Computed values

compound & space group & case & method & remark & magnetization M [μB per atom] \\
\hline
Ta4TiVO12 & Cm & - & PBEsol & - & 0.16 \\
MnPtSe$_4$ & C2/m, no. 12 & - & HSE06 & not the ground state & 0.52 \\
Y$_3$Fe$_4$Ga$_4$ & I$\bar{4}$3m, no. 217 & - & HSE06 & - & 0.93 \\
V$_2$Ti$_2$O$_7$ & P$\bar{1}$, no. 2 & (010) surface, d$_{slab}$ = 10.0 Å & HSEsol & - & 0.36 \\